CaSnS2 in P4/mmm was studied in LDA (remark: doubtful: it includes the strain energy of another functional's geometry), where its E − E(P21/m) equals -21.15 meV per atom.

AlSBr in C2/m was studied in RPA@r²SCAN, where its E − E(P21/m) equals -6.44 meV per atom.

KHCl2 in I4/mcm was studied in HSE06 (remark: doubtful: it includes the strain energy of another functional's geometry), where its E − E(P21/m) equals -14.01 meV per atom.